Simulation summary

When copper indium fluoride (CuInF4) [#65] is calculated with PBE, the volume is 15 Å³ per atom.

We ran PBE on ordered TiCoSb0.75As0.25 [#215] and found that its volume is 16 Å³ per atom.

We ran WC on ordered Mg0.5Hg0.5SiO3 [#146] and found that its volume is 10 Å³ per atom.

We ran PBE on cobalt nickel ruthenium silicide (Co2NiRuSi8) [#25] and found that its volume is 14 Å³ per atom.